Simulation summary

Ca2AgAu4Ga3 (space group P-4m2) by DFT (r2SCAN) → states at Fermi level with spin-orbit coupling 0.40 per eV per atom
V2PdN (space group R3m) by DFT (r2SCAN) → resistivity times mean free path along worst axis 18.0 ×10⁻¹⁶ Ω m²
BaInGaF6 (space group P3m1) by r²SCAN shifted to the HSE06 gap → refractive index at long wavelengths 1.72, electronic permittivity 2.95, refractive index at 589 nm 1.75, birefringence at long wavelengths 0.029, birefringence at 589 nm 0.033, Abbe number 28
KRu2O6 (space group P-31m) by DFT (r2SCAN) → states at the Fermi level per eV per atom of its element (Ru 4d) 0.41, states at the Fermi level per eV per atom of its element (O 2p) 0.14
CdRhPuO6 (space group P-31c) by r²SCAN+U → magnetic moment 0.00 μB per atom
FeTa3(PO4)6 (space group R3) by hybrid DFT (HSE06) → sizes of the largest moments within atomic spheres (Fe) 4.14 μB
Ca2Rh3IrAs4 (space group P-4m2) by DFT (r2SCAN) → mean Bader basin volume (Ca) 13.2 Å³, mean Bader basin volume (Rh) 19.2 Å³, mean Bader basin volume (Ir) 21.6 Å³, mean Bader basin volume (As) 18.2 Å³
CaScPt2Al (space group I-4m2) by DFT (r2SCAN) → wavelength (dip in reflectance) 420 nm, reflectance (dip in reflectance) 33 %
LiFeP2O7 (space group C2) by r²SCAN+U → magnetic moment 0.00 μB per atom
FrInO (space group Cmce) by r²SCAN+rVV10 → theoretical band gap with spin-orbit coupling 0.00 eV
Zn3SnSb3 (space group R-3) by r²SCAN+rVV10 → formation energy 0.04 eV per atom
BaIr2Zn2B (space group P4/mmm) by DFT (r2SCAN) → electrons per atom (filled shells, Ba 5p) 6.0, band centre from the Fermi level (filled shells, Ba 5p) -13.55 eV, electrons per atom (filled shells, Ir 5d) 8.2, band centre from the Fermi level (filled shells, Ir 5d) -3.27 eV, electrons per atom (filled shells, Zn 3d) 10, band centre from the Fermi level (filled shells, Zn 3d) -7.34 eV
Co8RhSe8 (space group Fm-3m) by DFT (r2SCAN) → shear modulus 51.8 GPa, Young's modulus 125 GPa, Poisson ratio 0.21, density 6.94 g/cm³, hydrostatic bulk modulus 71.9 GPa, universal anisotropy index 0.16
Y2Pd4CuSb3 (space group P-4m2) by DFT (r2SCAN) → mean Bader charge (Y) 1.78 e, mean Bader charge (Pd) -0.77 e, mean Bader charge (Cu) 0.00 e, mean Bader charge (Sb) -0.17 e
Fr2KCrCl6 (space group Fm-3m) by r²SCAN+U+rVV10 → field gradient Vzz (Fr) 0.006 ×10²¹ V/m², field gradient's asymmetry (Fr) 0.00, field gradient Vzz (K) 0.00 ×10²¹ V/m², field gradient Vzz (Cr) 0.00 ×10²¹ V/m², field gradient Vzz (Cl) 11.5 ×10²¹ V/m², field gradient's asymmetry (Cl) 0.00
AuInSn (space group P42/mmc) by DFT (r2SCAN) → elastic constant (C11) 89.8 GPa, elastic constant (C12) 63.8 GPa, elastic constant (C13) 59.9 GPa, elastic constant (C33) 96.9 GPa, elastic constant (C44) 17.5 GPa, elastic constant (C66) 19.5 GPa